1. α-cristobalite SiO2(101) with 4.9 single silanols per nm², reaction O-Cu(acac)* + HCOOH → O-Cu(O2CH)* + Hacac (co-reactant's ligand exchange; following O-H* + Cu(acac)2 → O-Cu(acac)* + Hacac; the grafted Cu is bonded to one O of the surface), 1.63 nm² cell: transition-state theory on HSE06-D3(BJ)//r2SCAN+rVV10 (remark: r2SCAN+rVV10 missed its lab check on barriers; a higher saddle may lie on the way; the products lie above the transition state) log10(k/s⁻¹) from the adsorbed state at 100 °C -0.3, log10(k/s⁻¹) from the adsorbed state at 200 °C 2.6, log10(k/s⁻¹) from the adsorbed state at 300 °C 4.4, log10(k/s⁻¹) from the adsorbed state at 400 °C 5.8